| Formula | Space group | Case | Theory | Remark | Result |
|---|---|---|---|---|---|
| beta-gallium oxide | - | substitutional lithium on the gallium site, 0 charge state, total spin 1, Ga site with 4 bonds to O averaging 1.84 Å, approximate point group C1 | PBEsol on HSE06 geometries | - | spin population summed over all Ga atoms -0.03 electrons; spin population summed over all Li atoms -0.01 electrons; spin population summed over all O atoms 2.04 electrons |
| α-quartz silica | - | defect pair of substitutional germanium on the silicon site and substitutional gallium on the silicon site, net charge +1, spin quantum number 1, approx. C1 local symmetry | r²SCAN on HSE06 geometries | - | spin population summed over all Ga atoms -0.02 electrons; spin population summed over all Ge atoms -0.01 electrons; spin population summed over all O atoms 2.06 electrons; spin population summed over all Si atoms -0.03 electrons |
| wurtzite gallium nitride | - | substitutional mercury on the gallium site, q = 0, S = 1/2, approximate Cs symmetry | DD-PBE0 on HSE06 geometries | - | spin population summed over all Ga atoms -0.01 electrons; spin population summed over all Hg atoms 0.08 electrons; spin population summed over all N atoms 0.93 electrons |
| bixbyite In2O3 | Ia-3 | Ga on In's site next to Mo on In's site, charge +2, spin 1/2, on the In site with 6 O at a mean 2.19 Å and the In site with 6 O at a mean 2.19 Å, about C1 symmetry | r²SCAN on HSE06 geometries | - | spin population summed over all Ga atoms 0.00 electrons; spin population summed over all In atoms 0.04 electrons; spin population summed over all Mo atoms 0.80 electrons; spin population summed over all O atoms 0.16 electrons |
| 3C-gallium phosphide | - | defect pair of an interstitial hydrogen atom and a gallium vacancy defect, q = -1, S = 1/2, approximate Cs symmetry | HSE06 | - | spin population summed over all Ga atoms 0.07 electrons; spin population summed over all H atoms 0.02 electrons; spin population summed over all P atoms 0.91 electrons |
| rutile tin dioxide | #136 | defect pair of an interstitial hydrogen atom and substitutional gallium on the tin site, q = +1, S = 1/2, approximately C1 symmetry | DD-PBE0 on HSE06 geometries | - | spin population summed over all Ga atoms -0.01 electrons; spin population summed over all H atoms 0.00 electrons; spin population summed over all O atoms 1.02 electrons; spin population summed over all Sn atoms -0.01 electrons |
| ordered Hf0.5Zr0.5O2 | #7 | defect pair of substitutional lanthanum on the hafnium site and substitutional gallium on the hafnium site, polar orthorhombic, layer-by-layer Hf/Zr ordering on (001), defect charge -1, total spin 1/2, defect point group ≈ C1 | r²SCAN on HSE06 geometries | this charge is never the stable one | spin population summed over all Ga atoms -0.01 electrons; spin population summed over all Hf atoms -0.01 electrons; spin population summed over all La atoms 0.02 electrons; spin population summed over all O atoms 1.00 electrons; spin population summed over all Zr atoms -0.01 electrons |